DFT results

* 4H-carborundum, substitutional sulfur impurity at the carbon site neighboring a substitutional titanium impurity at the silicon site, 4H polytype, charge +1, spin 1/2, on the quasi-cubic site of C and the quasi-cubic site of Si, about Cs symmetry, nucleus: Ti with 4 C at 1.97 to 2.40 Å, 1 S at 2.39 Å and 1 Si at 2.64 Å, part of the defect and with the most spin: DD-PBE0 on HSE06 geometries (remark: transition-metal guests' couplings missed their lab check; not fully relaxed; the orbital term is left out, and may be large) dipolar hyperfine constant T for ⁴⁷Ti (A∥ = a_iso + 2T) 11.0 MHz
* ferroelectric orthorhombic hafnium(IV) oxide, substitutional titanium impurity at the hafnium site, charge -2, spin 1, about C1 symmetry, nucleus: Ti with 7 O at 2.15 to 2.40 Å, part of the defect and with the most spin: HSE06 (remark: transition-metal guests' couplings missed their lab check; the electron may be partly the host's own; the orbital term is left out, and may be large) dipolar hyperfine constant T for ⁴⁷Ti (A∥ = a_iso + 2T) -1.87 MHz